Calculated properties

With r2SCAN+rVV10, we obtain for CuAu-type InCuSe2 an rms displacement of Cu along c at 298 K of 0.155 Å, an rms thermal displacement of Cu atoms normal to the c axis at 298 K of 0.138 Å, an rms displacement of In along c at 298 K of 0.118 Å, an rms thermal displacement of In atoms normal to the c axis at 298 K of 0.113 Å, an rms displacement of Se along c at 298 K of 0.111 Å and an rms thermal displacement of Se atoms normal to the c axis at 298 K of 0.111 Å. With r2SCAN + spin-orbit coupling, we obtain for rhombohedral Pt3PdNi3 (space group R-3) a local orbital moment on Ni for spin quantisation along the c axis of 0.023 μB, a local orbital moment on Pd for spin quantisation along the c axis of 0.008 μB, a local orbital moment on Pt for spin quantisation along the c axis of 0.095 μB, a m_orb(Ni) for M ∥ a of 0.040 μB, a m_orb(Pd) for M ∥ a of 0.010 μB and a m_orb(Pt) for M ∥ a of 0.093 μB. Calculations on monoclinic IrNaRb3O4 (space group C2/c) with r2SCAN yield a Vzz at the Ir nucleus of 54.4 ×10²¹ V/m² and an asymmetry parameter of the electric field gradient at Ir of 0.03. Calculations on substitutional W on the Nb site (WNb) in hexagonal Nb2Sr4O9 (space group P6_3/m) (at the chemical potential limit most favorable to the defect) with r2SCAN with HSE06 band edges yield a formation energy at the VBM for charge state +1 of -3.22 eV, a formation energy at the VBM for charge state 0 of 0.89 eV and a formation energy at the VBM for charge state -1 of 5.35 eV. With r2SCAN + spin-orbit coupling, we obtain for HfP2 (space group Pnma) (remark: The undoped crystal's own electrons and holes change the coefficient by 10 μV/K or more up to 10²¹ per cm³ at 300 K, up to 10²¹ at 600 K and up to 10²¹ at 900 K, and the second set's often at heavier doping and lower temperature too. Those values, of which some even have their sign reversed, hang on the overlap, and on giving electrons and holes the same relaxation time. r2SCAN can close a real gap. HSE06 gives these bands no gap) a S (undoped, τ ∝ 1/DOS, 300 K) of 14 uV/K and a S (undoped, τ ∝ 1/DOS, 600 K) of 13 uV/K. With r2SCAN, we obtain for monoclinic SnPaLi2Se4 (space group P2/m) a ΔHf of -1.25 eV atom⁻¹. Calculations on Ni on Ga2AsSb(001) with r2SCAN yield an interfacial energy of 0.58 J/m2. With r2SCAN, we obtain for orthorhombic Pt2HfSc3 (space group Pmc2_1) an asymmetry parameter of the electric field gradient at Hf of 0.71.